DFT results

| formula | case | theory | remark | net growth per cycle of ruthenium at a deposition temperature of 100 °C [atoms/nm²] | net growth per cycle of ruthenium at a deposition temperature of 400 °C [atoms/nm²] |
|---|---|---|---|---|---|
| three-step thermal ALD of Ru on the Ru(0001) surface with sequential RuF₅, CH₃CH₂I and H₂ exposures | doses: 10 Pa for 2 s then 100 Pa for 10 s then 100 Pa for 10 s, with 5 s purges | a mean-field microkinetic model on r2SCAN+rVV10//rev-vdW-DF2 (worse than guessing on published processes) | this model missed its lab check; self-limited growth | 1.5 | 0.77 |